Simulation summary

In substituted at the Ni position in non-crystalline Ni₅₀Ta₅₀, average over sites
functional: RPBE on r²SCAN geometries
remark: not checked against measurements; a learned potential made the glass; some hops end in hardly any well; only 1 site gave a value; sites were chosen for an easy hop of the host's atom
barrier to hop into a neighbouring Ni vacancy: 2.66 eV

Pd substituted at the Ni position in non-crystalline Ni₅₅W₄₅, average over sites
functional: r2SCAN
remark: not checked against measurements; a learned potential made the glass; some hops end in hardly any well; only 2 sites gave a value; sites were chosen for an easy hop of the host's atom
barrier to hop into a neighbouring Ni vacancy: 0.93 eV